DFT results

r²SCAN+rVV10 gives rhombohedral Ag3Pd3Te8 (silver palladium telluride) [R-3m] an ε2 at 3 eV excluding the intraband (Drude) term of 7.1 and an ε2 at 5 eV excluding the intraband (Drude) term of 6.0. r2SCAN predicts that orthorhombic BaGe5 (barium germanide) [Imma] has a shortest Ge–Ge distance of 2.57 Å and a Ba–Ge nearest-neighbor distance of 3.37 Å. HSE06 gives Hg2ReBr8 [C2/m] a calculated minimum direct band gap of 2.19 eV. r²SCAN+U predicts that triclinic Li4FeW2SbO12 [P1] has a mean net atomic charge of Li from Bader analysis of 0.90 e, a mean net atomic charge of Fe from Bader analysis of 1.98 e, a mean net atomic charge of W from Bader analysis of 3.24 e, a mean net atomic charge of Sb from Bader analysis of 3.14 e and a mean net atomic charge of O from Bader analysis of -1.27 e. r²SCAN+rVV10 gives trigonal La3SbTe2 [P-3m1] a shear elastic modulus of 30.3 GPa, a Young's modulus of elasticity of 77.7 GPa, a Poisson's ratio ν of 0.28, a density of 6.44 g/cm³, a bulk modulus of 59.6 GPa and a universal anisotropy index A^U of 3.0. Measurements on MgSiO3 (enstatite, Pbca) find a band gap of 8.8 eV (300 K, normal-incidence specular reflectance). GW (G₀W₀@r²SCAN) gives HP-clinoenstatite MgSiO3 a calculated bandgap of 8.30 eV. r2SCAN gives orthorhombic Zr6O11 (zirconium oxide) [Pmm2] an electron band mass of 1.80 mₑ. r²SCAN+rVV10 predicts that rhombohedral SiAsSe3 [R-3] has an elastic constant C15 of 2.4 GPa. r²SCAN+rVV10 gives Cs3KAg2H6 [P-3m1] a mean Bader basin volume V_Bader of Cs of 41.1 Å3, a mean Bader basin volume V_Bader of K of 22.2 Å3, a mean Bader basin volume V_Bader of Ag of 32.6 Å3 and a mean Bader basin volume V_Bader of H of 13.5 Å3. r2SCAN gives orthorhombic intermetallic Pt5In [Cmmm] a calculated bandgap of 0.00 eV. r2SCAN predicts that monoclinic Sr2Pd6Sb (strontium palladium antimonide) [C2/m] has a Pd 4d electron count per atom (filled states) of 9.5, a band center ε_4d − EF of occupied Pd states of -2.71 eV, a Sb 5s electron count per atom (filled states) of 1.6, a band center ε_5s − EF of occupied Sb states of -10.31 eV, a Sb 5p electron count per atom (filled states) of 3.5 and a band center ε_5p − EF of occupied Sb states of -4.07 eV. HSE06 predicts that monoclinic DyTaO4 (dysprosium tantalum oxide) [P2/c] (remark: 4f levels left out) has a calculated bandgap of 5.69 eV.